ZrMo2SiC4 (space group P3m1) by r²SCAN+rVV10 → volume 12.8 Å³/atom